* ordered Ba1.5Sr0.5Au2Sn (C2, monoclinic): PET-MAD-S 1.6 (machine-learned potential) formation enthalpy -0.80 eV atom⁻¹
* Ca2AuCu3Ge4 (P-4m2), neutral Cu-on-Ge antisite (site 3 of 3), 30-atom cell: DFT-HSE06 density of electronic states g(E) within roughly 0.4 eV on either side of the Fermi level 0.326 states/eV per atom
* In3Au12Sb (Fmm2, orthorhombic): DFT-PBEsol calculated band gap Eg 0.00 eV
* PdNi (P3m1), (11-20) surface, 6.6 Å film: DFT-r2SCAN work function φ 4.56 eV
* CuCoF6 (R-3, rhombohedral), Fe_{Co} defect, site fraction 1/4: r2SCAN+rVV10 (remark: doubtful: it includes the strain energy of another functional's geometry) energy of substitution -2.80 eV
* (010) Sn6CuLa2 surface (Amm2, orthorhombic), 6.7 Å thick film: DFT-r2SCAN surface energy γ 0.82 J m⁻²
* Y2NBr3 (C2/m, monoclinic): DFT-r2SCAN formation enthalpy -2.23 eV atom⁻¹
* Y2NBi (P4/nmm), (100) surface, 9.0 Å film: r2SCAN+rVV10 surface energy γ 1.24 J m⁻²